Simulation summary

PET-OMAD-S (machine-learned potential) predicts that BaCa3Be2N4 [Amm2] has a bulk modulus K of 77 GPa.